Simulation summary

Calculations on LaCrCl2F4 in I4/mmm with r²SCAN (remark: doubtful: the cell and its end members may not have kept one structure) yield an energy of mixing from LaCrF6 and LaCrCl6 in the Fm-3m structure of -14.12 meV/atom.